Calculated properties

LAK on r2SCAN geometries run on amorphous InGaZnO4 of low density (5.24 g/cm³), Zn atom (bonded to 4 O; 3.39 Å from the defect) at interstitial H (charge +1; as a hydroxyl; nearest metals Ga at 2.3 Å, Zn at 2.6 Å, In at 2.6 Å, Zn at 3.1 Å and Zn at 3.4 Å) (remark: such values missed their lab check; a learned potential made the glass) finished: zinc-67 quadrupolar coupling C_Q = 26.0 MHz